Calculated properties

compound, symmetry, method, formation energy [eV per atom]
Ce2IrAg, P21/m, r2SCAN meta-GGA, -0.52